Calculated properties

MnMg5Sb4 (P3m1) / r2SCAN+rVV10 / mean Bader basin volume (Mg): 7.4 Å³ / mean Bader basin volume (Mn): 17.8 Å³ / mean Bader basin volume (Sb): 49.9 Å³
BeHgRbF6 (C2) / r2SCAN / mean Bader basin volume (Rb): 27.4 Å³ / mean Bader basin volume (Hg): 16.3 Å³ / mean Bader basin volume (Be): 1.3 Å³ / mean Bader basin volume (F): 16.0 Å³
Sn2In4Ba3 (C2/m) / r2SCAN / mean Bader basin volume (Ba): 31.1 Å³ / mean Bader basin volume (In): 35.2 Å³ / mean Bader basin volume (Sn): 42.5 Å³
TiYP (Pnma) / r2SCAN / mean Bader basin volume (Y): 15.9 Å³ / mean Bader basin volume (Ti): 15.3 Å³ / mean Bader basin volume (P): 25.9 Å³